Simulation summary

HSE06+D3 predicts that HfSnS4 [P2/m, No. 10] has a calculated VBM–CBM gap of 0.69 eV.
DFT-HSE06 predicts that Be2Mn2Al3Rh5Se16 [P2/m, No. 10] has a calculated VBM–CBM gap of 0.00 eV.
DFT-HSE06 gives AgNbS2 [P6_3/mmc, No. 194] a calculated VBM–CBM gap of 0.07 eV.
DFT-HSE06 predicts that Si7As5 [P2/m, No. 10] has a calculated VBM–CBM gap of 1.75 eV.